Simulation summary

## ZnTa₂O₆ (#136), uniaxial strain ∥ [001]: -3%
DFT-PBEsol results
low-frequency dielectric constant: 37
lab value: unstrained ZnTa2O6 (Pbcn): static permittivity = 38 (ceramic, at microwave frequency)